Rh₅Ir₆Zn intermetallic [Immm]
functional: DFT-r2SCAN
plasma frequency: 4.28 eV
rms Fermi velocity: 3.00 ×10⁵ m/s
resistivity times mean free path: 8.99 ×10⁻¹⁶ Ω m²
lowest plasma frequency: 3.56 eV
highest plasma frequency: 4.68 eV
resistivity times mean free path along best axis: 7.64 ×10⁻¹⁶ Ω m²

Sc8Fe2Zn [Imm2]
functional: DFT-r2SCAN
plasma frequency: 1.33 eV
rms Fermi velocity: 1.48 ×10⁵ m/s
resistivity times mean free path: 43.1 ×10⁻¹⁶ Ω m²
lowest plasma frequency: 1.04 eV
highest plasma frequency: 1.70 eV
resistivity times mean free path along best axis: 26.5 ×10⁻¹⁶ Ω m²

Mg₂Pd₉Au intermetallic [P4/mmm]
functional: DFT-r2SCAN
plasma frequency: 4.75 eV
rms Fermi velocity: 3.81 ×10⁵ m/s
resistivity times mean free path: 10.7 ×10⁻¹⁶ Ω m²
lowest plasma frequency: 4.52 eV
highest plasma frequency: 4.86 eV
resistivity times mean free path along best axis: 10.3 ×10⁻¹⁶ Ω m²

FeRh4Zn2Sn [P4/mmm]
functional: DFT-r2SCAN
plasma frequency: 4.20 eV
rms Fermi velocity: 7.10 ×10⁵ m/s
resistivity times mean free path: 21.9 ×10⁻¹⁶ Ω m²
lowest plasma frequency: 4.01 eV
highest plasma frequency: 4.29 eV
resistivity times mean free path along best axis: 20.5 ×10⁻¹⁶ Ω m²

zirconium zinc silicide (ZrZnSi) [Pnma]
functional: DFT-r2SCAN
plasma frequency: 2.49 eV
rms Fermi velocity: 5.20 ×10⁵ m/s
resistivity times mean free path: 45.0 ×10⁻¹⁶ Ω m²
lowest plasma frequency: 2.34 eV
highest plasma frequency: 2.60 eV
resistivity times mean free path along best axis: 42.3 ×10⁻¹⁶ Ω m²

HfTiPt₂ intermetallic [Amm2]
functional: DFT-r2SCAN
plasma frequency: 3.49 eV
rms Fermi velocity: 4.48 ×10⁵ m/s
resistivity times mean free path: 19.1 ×10⁻¹⁶ Ω m²
lowest plasma frequency: 2.73 eV
highest plasma frequency: 4.38 eV
resistivity times mean free path along best axis: 12.6 ×10⁻¹⁶ Ω m²

Sr₂Co₂P₂N [C2/m]
functional: DFT-r2SCAN
plasma frequency: 1.91 eV
rms Fermi velocity: 3.36 ×10⁵ m/s
resistivity times mean free path: 47.0 ×10⁻¹⁶ Ω m²
lowest plasma frequency: 0.89 eV
highest plasma frequency: 2.77 eV
resistivity times mean free path along best axis: 22.1 ×10⁻¹⁶ Ω m²

scandium zirconium bismuth antimonide (Sc₂Zr₂BiSb) [I4mm]
functional: DFT-r2SCAN
plasma frequency: 3.28 eV
rms Fermi velocity: 3.05 ×10⁵ m/s
resistivity times mean free path: 15.3 ×10⁻¹⁶ Ω m²
lowest plasma frequency: 2.46 eV
highest plasma frequency: 3.63 eV
resistivity times mean free path along best axis: 12.3 ×10⁻¹⁶ Ω m²